DFT results

## subsurface interstitial O under the Si/Ti-terminated C54-TiSi2(131) surface, axes a < b < c, the most weakly bound atom of an adsorbed layer of 5.4 O atoms/nm² (4 per cell), with the others left on the surface, most stable site 2.15 to 4.3 Å deep
RPBE on rescaled rev-vdW-DF2 geometries results
remark: the same calculation in rev-vdW-DF2 missed its lab check on pure metals
energy relative to O on the surface: 2.78 eV

## RuSi(110) (CsCl type) with mixed Ru/Si termination and subsurface interstitial O, least strongly bound atom of the O adlayer (9.6 nm⁻², 7 per cell), lowest-energy site at a depth of 2.15 to 4.3 Å, other adatoms remaining on the surface
RPBE on rescaled rev-vdW-DF2 geometries results
remark: the same calculation in rev-vdW-DF2 missed its lab check on pure metals; the layer reconstructs the surface, and other reconstructions may be lower; a whole plane shifted sideways, so it may depend on the slab's size; reference state: metastable, as a structure with another adatom moved lies lower
energy relative to O on the surface: 2.91 eV

## subsurface interstitial O under the stepped Ru(10-15) surface, the most weakly bound atom of an adsorbed layer of 4.9 O atoms/nm² (5 per cell), with the others left on the surface, most stable site 2.15 to 4.3 Å deep
RPBE on rescaled rev-vdW-DF2 geometries results
remark: the same calculation in rev-vdW-DF2 missed its lab check on pure metals
energy relative to O on the surface: 3.79 eV